{"compound": "the reaction Ni(EtCp)2* → Ni(cyclo[C(CHCH3)CHCHCHCH])(EtCp)* + H* on Ni/Si-terminated NiSi(111) precovered with 5.2 Cl per nm²", "system": "1.54 nm² cell", "method": "RPBE//rev-vdW-DF2", "remark": "the layer rearranges into a higher form than its reference, and a lower one may exist; the search may have missed a lower arrangement of the layer; the reactant is unbound in this method, so this means little", "activation energy (E_a) relative to the adsorbed reactant state [eV]": 0.84}
{"compound": "α-cristobalite SiO2(101) surface with 4.9 single silanol groups per nm²", "system": "adsorbed product of the step O-Mg(C5H5)* + O3 → O-Mg(C5H5O3)* (earlier: MgCp2 binds at O-H and loses Cp as CpH), adsorbed at an areal density of 0.61/nm²", "method": "r2SCAN on r2SCAN+rVV10 geometries", "remark": "the product may have lower forms", "adsorbate-induced vacuum level shift relative to the adsorbate-free surface [eV]": 0.35}
{"compound": "amorphous mixed oxide of indium, gallium and zinc in the atomic proportions 1:4:1", "system": "O atom (bonded to 2 Ga and 2 Zn at 1.86 to 2.29 Å), melt-quench model no. 6, without defects", "method": "r2SCAN with semicore states", "remark": "such values missed their lab check; a learned potential made the glass; the sign means little, as η is near 1", "¹⁷O QCC (C_Q) [MHz]": -3.29}
{"compound": "amorphous Ga-Zn oxide (Ga:Zn = 1:2)", "system": "O atom (bonded to 1 Ga and 2 Zn; 2.66 Å from the defect) at interstitial H (charge +1; as a hydroxyl; nearest metals Zn at 2.5 Å, Ga at 2.5 Å, Zn at 2.6 Å, Zn at 2.9 Å and Zn at 3.1 Å)", "method": "r2SCAN", "remark": "not checked against measurements; a learned potential made the glass; without the cell's charged background, about 0.2 eV higher per unit of positive charge; with the core hole its sign may differ", "initial-state O 1s core-level binding energy shift relative to the O average in the defect-free film [eV]": -0.54, "initial-state O 1s core-level binding energy shift relative to the same atom in the defect-free structure [eV]": 0.23}
{"compound": "HfSiO4", "space_group": "I41/amd", "system": "F on O's site next to Y on Hf's site, charge +1, spin 1/2, about Cs symmetry, nucleus: Y with 7 O at 2.16 to 2.45 Å and 1 F at 2.30 Å, part of the defect, 2.45 Å from the atom with the most spin", "method": "HSE06", "site spin magnetisation (Voronoi-cell integration) [electrons]": -0.005, "s contribution to the site's PAW-sphere spin magnetisation [electrons]": -0.001, "p-projected spin magnetization within the atom's PAW sphere [electrons]": -0.003, "d-orbital spin population in the atom's PAW sphere [electrons]": -0.006}
{"compound": "beta-gallia", "space_group": "C2/m", "system": "Hf_{Ga}-N_{O} complex, ground-state structure at each charge state q", "method": "DD-r2SCAN", "remark": "the pair may not be bound; not checked against measurements", "lowest principal value of the elastic dipole tensor for q = +2, E_F = E_VBM (positive = expansive) [eV]": 1.2, "intermediate principal double-force moment of the defect (elastic dipole, positive = expansive), charge +2, Fermi level at the top of the valence band [eV]": 16.2, "largest principal elastic dipole component, q = +2, Fermi level referenced to and set at the VBM (positive sign for lattice dilation) [eV]": 19.4}
{"compound": "4H-carborundum", "space_group": "P63mc", "system": "Si_{C}-H_{i} complex, quasi-cubic (k) C site, total magnetic moment 1 μB for q = 0 and 0 μB for q = -1, metastable configuration for q = 0", "method": "HISS + one-dimensional multiphonon theory with HSE06 coupling", "remark": "one charge is never the lowest (negative U); other routes probably dominate; such values missed their lab check badly, and real capture can be far faster", "electron capture cross section by direct multiphonon emission at room temperature for the defect in charge state 0 [cm²]": 9.4e-24}
{"compound": "reaction Ir(Me-amd)(CO)2* → Ir(CH3NC(CH3)NCH2)(CO)2* + H* on Ir(111) precovered with 11.2 Al per nm²", "system": "1.61 nm² cell, Me-amd: N,N'-dimethylacetamidinate", "method": "RPBE//rev-vdW-DF2", "remark": "the surface itself rearranges; an adsorbed state may be short-lived; the barrier may be far too high, as the path may not begin at the reactant's lowest pose; the search may have missed a lower arrangement of the layer; only an estimate, as no saddle converged", "activation energy (E_a) relative to the adsorbed reactant state [eV]": 1.44}
{"compound": "α-quartz germanium oxide", "space_group": "P3121", "system": "F_{O}-V_{O} complex, charge 0, spin 1/2, about C1 symmetry, nucleus: Ge with 3 O at 1.78 to 1.79 Å, with the most spin", "method": "r2SCAN on HSE06 geometries", "remark": "this charge is never the stable one", "germanium-73 quadrupole coupling constant (QCC) [MHz]": 25.9, "site spin magnetisation (Voronoi-cell integration) [electrons]": 0.308}
{"compound": "Ca on Ga's site near the interface of Al2O3 on GaN(0001)", "system": "3.3 Å into the GaN from interface 1, the Ga face, (0001), of GaN against Al2O3", "method": "HSE06", "remark": "one site in one model; a metastable level; involves a charge at which the stack's own anions bond to each other; this method missed its lab check", "defect transition level (+1/0) above E_V of GaN [eV]": 0.80}
{"compound": "the reaction CH2CCH* → CH2CC* + H* on Al/Cu-terminated θ-CuAl2(101)", "method": "RPBE//rev-vdW-DF2", "activation energy (E_a) relative to the adsorbed reactant state [eV]": 1.68}
{"compound": "amorphous ternary oxide containing indium and gallium in a mole ratio of 1 to 5", "system": "O atom (bonded to 3 Ga at 1.86 to 2.03 Å), melt-quench model no. 6, without defects", "method": "r2SCAN with semicore states", "remark": "such values missed their lab check; a learned potential made the glass", "¹⁷O QCC (C_Q) [MHz]": 4.12}
{"compound": "gas-phase abstraction Mo((CH3)3CN)2Cl2 + H → Mo((CH3)3CN)2Cl + HCl", "method": "ωB97X-D3(BJ)", "reaction entropy change ΔS at 298 K and a pressure of 1 bar [J/(mol K)]": 55.5, "vibrational zero-point term in Δ_rH [kJ/mol]": 12.3}
{"compound": "wurtzite-type AlN doped with titanium on 8.33% of the cation sites and carbon on 8.33% of the anion sites", "system": "unstressed, one Al44Ti4C4N44 SQS, +P to −P along the lowest unconstrained path located, 48 f.u. switched", "method": "r2SCAN", "remark": "not checked against measurements", "ferroelectric switching energy barrier [meV per formula unit]": 80.9}
{"compound": "regular As-As bond with an added F atom near the Al2O3/As-terminated GaAs(001) interface", "system": "1.0 Å into the GaAs from its upper (001) interface with Al2O3, arsenic-terminated (interface 1)", "method": "TASK", "remark": "one site in one model; shallow levels aren't counted; the passivant doesn't stay bonded at the defect; the defect moves or rebonds away from this site; includes a wider rearrangement of the stack", "charge state stable throughout the band gap of GaAs [e]": -1}
{"compound": "amorphous mixed oxide of indium, gallium and zinc in the atomic proportions 3:2:1", "system": "O atom (bonded to 2 Ga and 1 Zn; 3.37 Å from the defect) at an O vacancy holding one H (charge -1; as H on metal; the missing O was bonded to 1 In, 2 Ga and 1 Zn; nearest metals Ga at 1.8 Å, In at 1.9 Å, Ga at 2.3 Å, Zn at 2.3 Å and Ga at 3.5 Å)", "method": "LAK on r2SCAN geometries", "remark": "such values missed their lab check; a learned potential made the glass; metals trap two of the electrons, and in HSE06 such forms are almost never as stable as charge +1", "¹⁷O QCC (C_Q) [MHz]": 4.28}
{"compound": "P21/c ZrO2 with 6.25% of the cations replaced by In, charge-balanced by O vacancies at 1.56% site concentration", "system": "film constrained in plane to the (111) net of the polar phase, biaxially strained by +2%, own lowest-energy orientation, alloy modeled by one Zr30In2O63 SQS", "method": "r2SCAN+rVV10", "remark": "not checked against measurements", "energy relative to the polar orthorhombic Pca2_1 film [meV per formula unit]": -9.0}
{"compound": "dissociation of Rh(acac)(CO)2* into Rh(CO)2* and acac* on Rh(211) holding 4.5 Si adatoms per nm²", "system": "1.78 nm² cell, acac: acetylacetonate", "method": "rev-vdW-DF2", "remark": "the saddle has no imaginary mode on a rigid slab; an earlier saddle may be higher", "transition-state Rh–O bond length for the bond being broken [Å]": 2.95, "q_ads(TS), net Bader charge [e]": -1.98, "ΔZPE‡ (forward) [eV]": -0.02}
{"compound": "adsorbed HCHO → adsorbed CH2 + adsorbed O on Ru(0001) bearing 1.9 adsorbed chd per nm²", "system": "1.59 nm² cell, chd: 1,3-cyclohexadiene", "method": "harmonic transition-state theory on RPBE//rev-vdW-DF2", "log10 k_fwd (s⁻¹) at 200 °C": 3.8, "log10 k_fwd (s⁻¹) at 300 °C": 5.5, "log10 k_fwd (s⁻¹) at 400 °C": 6.6, "log₁₀(k_−1/s⁻¹), reverse step, per site with θ = 1 for each reacting adsorbate, T = 300 °C": -3.5}
{"compound": "m-hafnium dioxide", "system": "Sn_{Hf}-H_{i} complex, M_tot = 1 μ_B at q = -2, M_tot = 0 μ_B at q = -3", "method": "DD-r2SCAN + one-dimensional multiphonon theory with HSE06 coupling", "remark": "one charge is never the lowest (negative U); the pair isn't bound at some charges; such values missed their lab check badly, and real capture can be far faster", "electron capture cross section by direct multiphonon emission at room temperature for the defect in charge state -2 [cm²]": 7.3e-19}
{"compound": "clean GaAs(110)", "system": "reaction SiH4(g) → SiH3* + H* (dissociative adsorption; SiH3 goes to the As atom and H to the Ga atom) at two top atoms that face each other across a trough (bare Ga and bare As), 1.35 nm² cell", "method": "rev-vdW-DF2//r2SCAN+rVV10", "remark": "not checked against measurements", "ΔE_ads before reaction (negative if bound) [eV]": -0.28, "energy change on going from the separated reactants to the product [eV]": -0.14}
{"compound": "Zn4SeS3", "space_group": "P-43m", "system": "As_{i}, atomically ordered alloy", "method": "HSE06", "remark": "a lower state may be missing; the guest may have taken a host atom's site; this method missed its lab check", "max. stable charge state q [e]": 3}
{"compound": "H3PO4-assisted aqueous-phase reaction GeH(GeH3)(OH)-GeH3 + H2O (Ge–Ge cleavage, Ge cluster model)", "system": "1 M etchant, 3 more waters treated explicitly, direct channel with no intermediate adduct, distinct from the lowest-lying path found", "method": "LC-ωPBE-D3(BJ)/SMD//B3LYP-D4", "remark": "this method missed its lab check; the vibrations don't confirm a saddle; ωB97M-V's barriers for Ge and SiGe are far above those from measured etch rates", "Δ‡G at 25 °C (greatest increase from the reactants or any preceding local minimum) [kJ/mol]": 164.6}
{"compound": "[Cr(C3H4N2)2(H2O)4]³⁺ dissolved in water", "system": "octahedral, quartet, ligand bound by 2 ring N, protonated at ring N ×2; ligand, in any protonation state: imidazole", "method": "ωB97M-V/SMD//B3LYP-D4 with no outer waters", "HOMO level [eV]": -9.550, "ε_LUMO (orbital may be diffuse) [eV]": -0.168, "continuum solvation energy [kJ/mol]": -1649.2, "μ (center-of-mass origin) [D]": 9.07}